{"formula": "tetragonal ZnPd2Ni", "sg": "I4/mmm", "xc": "r2SCAN", "volume-normalized absorption cross section of a small nanosphere in water (400–700 nm) [μm²/μm³]": 16, "volume-normalized absorption cross section of a small nanosphere in water (700–1350 nm) [μm²/μm³]": 5.1}
{"formula": "tetragonal ordered Sc2Mg0.5Zn2.5", "sg": "P4/mmm", "xc": "r2SCAN", "volume-normalized absorption cross section of a small nanosphere in water (400–700 nm) [μm²/μm³]": 18, "volume-normalized absorption cross section of a small nanosphere in water (700–1350 nm) [μm²/μm³]": 5.7}
{"formula": "orthorhombic CuLaCaGe3", "sg": "Fmmm", "xc": "r2SCAN", "volume-normalized absorption cross section of a small nanosphere in water (400–700 nm) [μm²/μm³]": 13, "volume-normalized absorption cross section of a small nanosphere in water (700–1350 nm) [μm²/μm³]": 5.7}
{"formula": "monoclinic IrTi4S8", "sg": "C2/m", "xc": "r2SCAN", "volume-normalized absorption cross section of a small nanosphere in water (400–700 nm) [μm²/μm³]": 15, "volume-normalized absorption cross section of a small nanosphere in water (700–1350 nm) [μm²/μm³]": 8.2}
{"formula": "Ca3MgIn", "sg": "Cmcm", "xc": "r2SCAN", "volume-normalized absorption cross section of a small nanosphere in water (400–700 nm) [μm²/μm³]": 33, "volume-normalized absorption cross section of a small nanosphere in water (700–1350 nm) [μm²/μm³]": 5.1}
{"formula": "orthorhombic CuPt2Ti", "sg": "Pmmn", "xc": "r2SCAN", "volume-normalized absorption cross section of a small nanosphere in water (400–700 nm) [μm²/μm³]": 10, "volume-normalized absorption cross section of a small nanosphere in water (700–1350 nm) [μm²/μm³]": 3.8}
{"formula": "TiIr6Zn5", "sg": "Cmmm", "xc": "r2SCAN", "volume-normalized absorption cross section of a small nanosphere in water (400–700 nm) [μm²/μm³]": 12, "volume-normalized absorption cross section of a small nanosphere in water (700–1350 nm) [μm²/μm³]": 7.9}
{"formula": "PtTe2", "sg": "Cmcm", "xc": "r²SCAN+rVV10", "volume-normalized absorption cross section of a small nanosphere in water (400–700 nm) [μm²/μm³]": 14, "volume-normalized absorption cross section of a small nanosphere in water (700–1350 nm) [μm²/μm³]": 2.6}